Q: What does ωB97M-V//ωB97X-D3(BJ) give for gaseous SiCl3(NSi2H6) (name: trichloro(disilylamino)silane) (remark: not checked against measurements)?
A: The vertical ionization potential is 10.22 eV, the first adiabatic ionization energy is 9.55 eV, the adiabatic electron affinity (AEA) is 0.50 eV and the vertical photodetachment energy of the anion is 2.80 eV.

Q: What does r2SCAN on PBEsol geometries give for a random distribution of interstitial hydrogen in TiSi2 (titanium disilicide) (No. 70) (c = 6.2/100 per lattice site)?
A: The DOS at EF is 0.26 states/(eV atom).

Task: estimate the HSE06 (partly with r2SCAN force constants) + T-matrix and Boltzmann transport result for the oxygen monovacancy (V_O) in c-indium(III) oxide (neutral charge state) (remark: the same calculation in r2SCAN missed its lab check; a lower structure may have been missed; this charge state may not be the stable one).
Answer: defect concentration at which κ_latt(300 K) is 10% below its defect-free value 2.3e+19 cm^-3 and defect concentration at which κ_latt(300 K) is 50% below its defect-free value 6.2e+20 cm^-3

Q: What does r2SCAN-D4//ωB97X-D3(BJ) give for the gas-phase dissociative ionization e⁻ + IrF(CO) → IrF⁺ + CO + 2 e⁻ (remark: not checked against measurements)?
A: The thermochemical reaction threshold ΔE(0 K) is 12.65 eV.